First-principles data

Crystal, Symmetry, Case, Method, Acceptor charge transition level referenced to the VBM [eV], Depth ΔE of the deepest defect level from the closer of E_c and E_v [eV]
K2Pb3I8, C2/m, Na on Pb's site, "r2SCAN+rVV10, against HSE06's band edges", 0.84, 0.84
Ag2CdSe3SiTe, "Cm, no. 8", Ni incorporated on the Si sublattice (Ni_Si), "r2SCAN+rVV10, against HSE06's band edges", 0.39, 0.39
Ag2GeHgS2Te2, "C2, no. 5", P incorporated on the S sublattice (P_S), "r2SCAN+rVV10, against HSE06's band edges", 0.54, 0.33
AlIn3P4, "P-43m, no. 215", Cd incorporated on the In sublattice (Cd_In), "r2SCAN, against HSE06's band edges", 0.16, 0.16